A neutral F interstitial in Ti2CF2 (P-3m1) (35-atom cell, from the pure elements) was studied in LDA (remark: doubtful: it includes the strain energy of another functional's geometry), where its formation energy equals -2.56 eV.

A neutral Zn interstitial in SrPd2Zn (C2/m) (36-atom cell, from the pure elements) was studied in r²SCAN+SOC (remark: doubtful: it includes the strain energy of another functional's geometry), where its formation energy equals 2.16 eV.

Within HSE06, a neutral N vacancy defect (Vac_N) (site 1 of 7) in YSc₅AlN₇ (Cm, No. 8) (28-atom cell, from the pure elements) (remark: doubtful: it includes the strain energy of another functional's geometry) is found to have a formation energy of 4.03 eV.

A neutral Ba-on-Sr antisite in Ba2SrCa (F-43m) (32-atom cell, from the pure elements) was studied in LDA, where its formation energy equals 0.02 eV.

A neutral Ba vacancy defect (Vac_Ba) (next to 2 Ba, 6 Ca and 4 Sr) in Ba₃Sr₃Ca₈ (P-1, No. 2) (28-atom cell, from the pure elements) was studied in r²SCAN+rVV10, where its formation energy equals 1.08 eV.

Within r2SCAN, a neutral Al vacancy (next to 10 Al and 1 Co) in FeCoAl12 (Amm2) (28-atom cell, from the pure elements) is found to have a formation energy of 0.12 eV.

A neutral La vacancy (next to 1 As, 2 S and 3 Te) in La8AsTe4S3 (R-3m) (32-atom cell, from the pure elements) was studied in SevenNet-0 (machine-learned potential), where its formation energy equals 1.78 eV.

A neutral Al-on-W antisite (Al_W) (next to 12 Al) in TiW₂Al₅ (P4/mmm, No. 123) (32-atom cell, from the pure elements) was studied in LDA (remark: doubtful: it includes the strain energy of another functional's geometry), where its formation energy equals 0.24 eV.